DFT results

TiSnSe4 (Imma, No. 74), (110)-oriented surface, 5.2 Å thick / DFT-PBE / VBM depth below vacuum 5.5 eV
ordered Ga0.5Al0.5P (P-4m2, No. 115), (100)-oriented surface, 13.6 Å thick / DFT-PBE / VBM depth below vacuum 5.5 eV
ordered FeSe0.5Te0.5 (Pmmn, No. 59), (100)-oriented surface, 3.9 Å thick / DFT-PBEsol (remark: doubtful) / net magnetic moment μ 0.6 μB per atom
SnSi2Ge3 (P3m1, No. 156), V_Sn^{0} defect, 24 atoms per supercell / DFT-r2SCAN / electronic density of states near the Fermi level (within about 0.4 eV) 0.221 states/eV per atom
Ti2CSn MAX phase, V_Sn^{0} defect, 32 atoms per supercell / DFT-PBE / electronic density of states near the Fermi level (within about 0.4 eV) 0.560 states/eV per atom
ordered InTe0.5Se0.5 (Cm, No. 8), sheet, 1 layer thick / PBE+D3(BJ) (remark: doubtful) / VBM depth below vacuum 5.6 eV
B1 PbSe, Pb_Se^{0} defect, 32-atom host supercell, Pb-rich regime / DFT-PBEsol (remark: doubtful: it includes the strain energy of another functional's geometry) / E_f 1.4 eV
ordered Al0.5In0.5ScO3 (R3, No. 146) / DFT-PBEsol / enthalpy of mixing ΔH_mix from the R32 end members InScO3 and AlScO3 -8.138 meV/atom
Si2CGe (P3m1, No. 156), (11-20)-oriented surface, 6.8 Å thick / DFT-PBE (remark: doubtful: it includes the strain energy of another functional's geometry) / γ_surf 0.2 J m-2
TiTaGe2Si2 (F222, No. 22) / PET-OMat-S (machine-learned potential) / average volume per atom 15 Å³ per atom
ThFe2 (Fd-3m, No. 227) / rSCAN / electronic density of states near the Fermi level (within about 0.4 eV) 1.126 states/eV per atom / spin polarization ratio near the Fermi energy -30.56 % / max. atomic spin moment ms 2.431 μ_B
NbWS2Se2 (P-6m2) / DFT-PBE / electronic density of states near the Fermi level (within about 0.4 eV) 0.397 states/eV per atom